We ran transition-state theory on RPBE//r2SCAN+rVV10 on the reaction Ge2H6(g) → Ge2H5* + H* (dissociative adsorption) at neighbouring atoms of two dimers in one row (bare Si and bare Si) on clean (001) surface of silicon with 2×1 periodicity (2.36 nm² supercell) (remark: r2SCAN+rVV10 missed its lab check on barriers) and found that its log10 of the reaction rate per free site in s⁻¹ from the gas at 1 Torr and 400 °C is -0.9, its log10 of the reaction rate per free site in s⁻¹ from the gas at 1 Torr and 600 °C is -0.4, its log10 of the reaction rate per free site in s⁻¹ from the gas at 1 Torr and 800 °C is -0.1 and its log10 of the reaction rate per free site in s⁻¹ from the gas at 1 Torr and 1000 °C is 0.1. When the etch step (*O)Si(CH3)3 + SF4(g) → (*O)SiF(CH3)2 + CH3(SF3)(g) (SF4 replacing CH3) on α-cristobalite SiO2(101) with 2.4 OSiMe3 and 2.4 OH per nm² (1.63 nm² cell) is calculated with transition-state theory on ωB97M-V//r2SCAN+rVV10 with a CCSD(T) cluster correction (remark: r2SCAN+rVV10 missed its lab check on barriers; a lower path may exist), the log10 of the reaction rate per free site (s⁻¹) from the gas at 1 Torr and 25 °C is -36.0, the log10 of the reaction rate per free site (s⁻¹) from the gas at 1 Torr and 250 °C is -20.3, the log10 of the reaction rate per free site (s⁻¹) from the gas at 1 Torr and 600 °C is -11.8, the log10 of the rate constant (s⁻¹) from the adsorbed state at 25 °C is -29.5, the log10 of the rate constant (s⁻¹) from the adsorbed state at 250 °C is -11.8 and the log10 of the rate constant (s⁻¹) from the adsorbed state at 600 °C is -2.4. We ran transition-state theory on rev-vdW-DF2//r2SCAN+rVV10 on the etch step (*Ge)(*Si)SiF2 + HF(g) → (*Ge)SiF3 + *SiH (HF breaking the Si-Si back bond; once the site has reacted with 1 F2) on fluorine-passivated Si<sub>0.5</sub>Ge<sub>0.5</sub>(100)-2×1 surface with a single F bonded to every dimer atom (at the Si that starts bonded to F at 1.59, F at 1.59, Si at 2.34 and Ge at 2.38 Å, whose 2.34 Å bond breaks, 1.22 nm² cell) (remark: r2SCAN+rVV10 missed its lab check on barriers; one random arrangement of the alloy) and found that its log10 of the reaction rate per free site in s⁻¹ from the gas phase at 1 Torr and 25 °C is -13.5, its log10 of the reaction rate per free site in s⁻¹ from the gas phase at 1 Torr and 250 °C is -6.8, its log10 of the reaction rate per free site in s⁻¹ from the gas phase at 1 Torr and 600 °C is -3.1, its log10 of the rate constant in s⁻¹ for reaction from the adsorbed state at 25 °C is -10.1, its log10 of the rate constant in s⁻¹ for reaction from the adsorbed state at 250 °C is -0.6 and its log10 of the rate constant in s⁻¹ for reaction from the adsorbed state at 600 °C is 4.5.